Simulation summary

Within v2-sregTM, Gd$_3$Ni$_3$Al$_2$Ga (Amm2) is found to have a density of states within about 0.4 eV of the Fermi level of 0.713 states/eV per atom, a spin polarisation near the Fermi level of 1.38 % and a largest spin moment on one atom of 6.870 μB.

Within rVV10, $\mathrm{H_{i}}^{0}$ in HfPt$_4$Se$_{10}$ (P$\bar{3}$m1) (cell size N$_{atoms}$ = 45) is found to have a density of states within about 0.4 eV of the Fermi level of 0.248 states/eV per atom.

Within DFT-r2SCAN, Fe2CuCo2Pt4 (C2/m) is found to have a density of states within about 0.4 eV of the Fermi level of 0.666 states/eV per atom, a spin polarisation near the Fermi level of -50.77 %, a largest spin moment on one atom of 3.136 μB and an energy of mixing from Fe3Co2Pt4 and Cu3Co2Pt4 in the C2/m structure of 26.93 meV/atom.

$\mathrm{Pt_{Cu}}$ in Au$_2$CuSn$_3$ (P2$_1$/m) (1 out of 4) was studied in optPBE-vdW, where its density of states within about 0.4 eV of the Fermi level equals 0.350 states/eV per atom.

A neutral Hf vacancy (next to 1 C and 5 N) in Hf5CN4 (I4/mmm) (50-atom cell) was studied in HISS, where its density of states within about 0.4 eV of the Fermi level equals 0.198 states/eV per atom.

Within DFT-HSE06, MnPd4Zn3 (Pmmm) is found to have a density of states within about 0.4 eV of the Fermi level of 0.196 states/eV per atom, a spin polarisation near the Fermi level of -7.90 %, a shear modulus (Hill average) of 60.31 GPa, a Young's modulus (Hill average) of 158.0 GPa, a largest spin moment on one atom of 4.478 μB and a Poisson's ratio (Hill average) of 0.310.

$\mathrm{H_{i}}^{0}$ in CuO (I4/m) (cell size N$_{atoms}$ = 32) was studied in DFT-r2SCAN, where its density of states within about 0.4 eV of the Fermi level equals 0.519 states/eV per atom.

Within DFT-r2SCAN, Se substituting for Te (site 2 of 2) in Y6As2PTe3 (P-1) (1 in 9) is found to have a density of states within about 0.4 eV of the Fermi level of 0.337 states/eV per atom.

$\mathrm{Zr_{Y}}$ (site 1 of 2) in LaY$_4$In$_5$ (P4/mmm) (1 out of 16) was studied in DFT-HSE06, where its density of states within about 0.4 eV of the Fermi level equals 0.471 states/eV per atom.

$\mathrm{S_{C}}$ (site 1 of 2) in V$_4$GaC$_3$ (P6$_3$/mmc) (with 5.56% sulfur) was studied in DFT-r2SCAN, where its density of states within about 0.4 eV of the Fermi level equals 0.459 states/eV per atom.

Within DFT-HSE06, La$_2$Au (Pnma) is found to have a density of states within about 0.4 eV of the Fermi level of 0.740 states/eV per atom.

Cu_{Tl}⁰ in PbTl2CuN6O12 (#69) (44-atom host supercell) was studied in DFT (LDA), where its density of states within about 0.4 eV of the Fermi level equals 0.213 states/eV per atom, its net spin moment of the cell equals 0.000 μB and its largest spin moment on one atom equals 0.000 μB.

Si substituting for In (next to 3 S and 3 Se) in In4Se3S2 (C2/m) (1 in 12) was studied in r2SCAN+SOC, where its density of states within about 0.4 eV of the Fermi level equals 0.222 states/eV per atom.

$\mathrm{Zr_{Mg}}^{0}$ in MgZrGa$_2$ (P4/mmm) (cell size N$_{atoms}$ = 32) was studied in DFT-PBEsol, where its density of states within about 0.4 eV of the Fermi level equals 0.384 states/eV per atom.

Within mBEEF, $\mathrm{V_{Pt}}^{0}$ in Pt$_2$AgGa$_2$ (P4/mbm) (cell size N$_{atoms}$ = 30) is found to have a density of states within about 0.4 eV of the Fermi level of 0.247 states/eV per atom.

Within DFT-r2SCAN, $\mathrm{Li_{Ag}}$ in CaMgAgGa (F$\bar{4}$3m) (1 out of 8) is found to have a density of states within about 0.4 eV of the Fermi level of 0.421 states/eV per atom.

$\mathrm{Si_{i}}^{0}$ in La$_2$Pt$_4$AlSi$_3$ (C222) (cell size N$_{atoms}$ = 30) was studied in DFT-r2SCAN, where its density of states within about 0.4 eV of the Fermi level equals 0.415 states/eV per atom.

Within DFT-PBEsol, $\mathrm{Ru_{V}}$ in MgV$_2$O$_4$ (I4$_1$/amd) (1 out of 8) is found to have a density of states within about 0.4 eV of the Fermi level of 0.611 states/eV per atom, a spin polarisation near the Fermi level of 4.14 %, a net spin moment of the cell of 1.345 μB and a largest spin moment on one atom of 1.484 μB.

Mg6RhAg (C2/m) was studied in DFT-r2SCAN, where its density of states within about 0.4 eV of the Fermi level equals 0.326 states/eV per atom.

Within HSEsol, $\mathrm{Pt_{Ni}}^{0}$ in Zr$_2$PtNiGe$_4$ (Pm) (cell size N$_{atoms}$ = 32) is found to have a density of states within about 0.4 eV of the Fermi level of 0.336 states/eV per atom.

Within AM05, $\mathrm{V_{Si}}^{0}$ (site 4 of 6) in Si$_8$C$_7$Ge (Pmm2) (cell size N$_{atoms}$ = 32) is found to have a density of states within about 0.4 eV of the Fermi level of 0.154 states/eV per atom.

$\mathrm{C_{i}}^{0}$ in NaBa$_3$Ru$_2$O$_9$ (P$\bar{3}$m1) (cell size N$_{atoms}$ = 30) was studied in r2SCAN+SOC, where its density of states within about 0.4 eV of the Fermi level equals 0.488 states/eV per atom.

Within DFT-HSE06, HfTiN2 (R-3m) is found to have a density of states within about 0.4 eV of the Fermi level of 0.330 states/eV per atom.

Within DFT-r2SCAN, $\mathrm{Ru_{Os}}$ in CsRb$_2$OsO$_4$ (I$\bar{4}$m2) (1 out of 4) (remark: doubtful: the cell's symmetry or starting geometry may have kept it from a lower structure) is found to have a density of states within about 0.4 eV of the Fermi level of 0.363 states/eV per atom and a spin polarisation near the Fermi level of 90.76 %.